DFT results

crystal & space group & method & remark & result \\
\hline
Ba2Pt4Bi3Sb & P-4m2 & r2SCAN+rVV10 & - & mean Bader effective charge Q$_{B}$ of Ba 1.31 e; mean Bader effective charge Q$_{B}$ of Pt -0.97 e; mean Bader effective charge Q$_{B}$ of Bi 0.35 e; mean Bader effective charge Q$_{B}$ of Sb 0.23 e \\
Gd(CN2)Cl & P21/m & r2SCAN & - & V$_{zz}$(Cl) 3.82 ×10²¹ V/m²; (V$_{xx}$ − V$_{yy}$)/V$_{zz}$ at the Cl site 0.18; absolute value of eQV_zz/h at the chlorine nucleus 7.55 MHz; frequency of the uppermost Cl NQR line 3.79 MHz \\
Er6Ni2Ga & Immm & r2SCAN & metallic, and in good metals electrons carry most of the heat & ratio of bulk to shear moduli (K/G) 2.33; longitudinal elastic wave velocity (v$_{l}$) 3.32 km s⁻¹; v$_{t}$ 1.73 km s⁻¹; v$_{m}$ 1.94 km s⁻¹; Debye temperature (Θ$_{D}$) 202 K; κ$_{L}$,min 0.46 W/m-K \\
MnFeV4O12 & C2 & r2SCAN+U & - & stiffness matrix element C$_{44}$ 22.1 GPa; stiffness matrix element C$_{55}$ 29.2 GPa; stiffness matrix element C$_{66}$ 25.3 GPa; stiffness matrix element C$_{15}$ -3.2 GPa; stiffness matrix element C$_{25}$ -5.9 GPa; stiffness matrix element C$_{35}$ -1.3 GPa \\
orthorhombic barium disilicide & Pnma, no. 62 & r2SCAN shifted to the HSE06 gap & - & index of refraction along a at a wavelength of 589 nm 3.75; index of refraction along b at a wavelength of 589 nm 4.50; RI at 589 nm (along c) 4.36 \\
Zr$_{2}$Pd$_{9}$In & I4mm, no. 107 & r2SCAN & - & mean Bader effective charge Q$_{B}$ of Zr 1.81 e; mean Bader effective charge Q$_{B}$ of Pd -0.49 e; mean Bader effective charge Q$_{B}$ of In 0.78 e \\
MgZr$_{4}$Co$_{2}$In$_{4}$ & P2/m, no. 10 & r2SCAN & - & stiffness matrix element C$_{44}$ 56.2 GPa; stiffness matrix element C$_{55}$ 43.3 GPa; stiffness matrix element C$_{66}$ 56.3 GPa; stiffness matrix element C$_{15}$ -15.5 GPa; stiffness matrix element C$_{25}$ -3.2 GPa; stiffness matrix element C$_{35}$ 9.5 GPa \\
Cu2S2O7 & C2/c & r2SCAN & - & formation enthalpy -1.02 eV atom⁻¹ \\